Au3Gd3Sb4 (I-43d)
functional: r²SCAN+rVV10
mean Bader charge (Gd): 1.67 e
mean Bader charge (Au): -1.13 e
mean Bader charge (Sb): -0.41 e

RbH2I3O9 (P1)
functional: DFT (r2SCAN)
elastic constant (C44): 14.4 GPa
elastic constant (C55): 12.5 GPa
elastic constant (C66): 16.7 GPa
elastic constant (C14): 0.8 GPa
elastic constant (C15): -3.0 GPa
elastic constant (C16): 4.4 GPa

ordered LiMg0.5Cd0.5As (P-4m2)
functional: DFT (r2SCAN)
volume: 20.0 Å³/atom

GaFeMn2 (P4/mmm)
functional: DFT (r2SCAN)
shear modulus: 60.4 GPa
Young's modulus: 150 GPa
Poisson ratio: 0.24
density: 7.35 g/cm³
hydrostatic bulk modulus: 97.7 GPa
universal anisotropy index: 2.3

ordered Sr1.5Ca0.5Pt (C2/m)
functional: DFT (r2SCAN)
plasma frequency: 2.01 eV
rms Fermi velocity: 4.07 ×10⁵ m/s
resistivity times mean free path: 52.0 ×10⁻¹⁶ Ω m²
lowest plasma frequency: 1.83 eV
highest plasma frequency: 2.12 eV
resistivity times mean free path along best axis: 48.3 ×10⁻¹⁶ Ω m²

Ca3Ba2Si7 (P-62m)
functional: DFT (r2SCAN)
volume: 24.7 Å³/atom

IrBiY2O8 (Cmmm)
functional: hybrid DFT (HSE06)
calculated least direct gap: 2.29 eV

MoLa2O5 (P4/m)
functional: r²SCAN+U
hole mass (along c): 1.4 m_e